When a neutral native O interstitial (O_{i}) in trigonal NiLaO6At (space group P312, #149) (27-atom cell) is calculated with LC-ωPBE, the calculated maximum gap around the Fermi energy is 3.840 eV, the calculated HOMO-LUMO gap is 3.840 eV, the net μ_spin per cell is 2 μB and the maximum local spin moment is 0.242 μB.
When substitutional S on the O site (S_{O}) in rhombohedral yttrium oxychloride (1 in 8) is calculated with r2SCAN+D3(BJ)-ATM, the calculated maximum gap around the Fermi energy is 3.872 eV and the calculated HOMO-LUMO gap is 3.872 eV.
When a neutral Ga monovacancy (V_{Ga}) in rhombohedral GaTlF6 (space group R-3, #148) (32-atom cell) is calculated with DFT (r2SCAN), the calculated maximum gap around the Fermi energy is 1.619 eV and the calculated HOMO-LUMO gap is 1.619 eV.
When substitutional Ge on the C site (Ge_{C}) (next to 4 Si) in orthorhombic Ti2Si3C5 (space group Imm2, #44) (1 in 25) is calculated with DFT (PBEsol), the calculated maximum gap around the Fermi energy is 0.310 eV and the calculated HOMO-LUMO gap is 0.310 eV.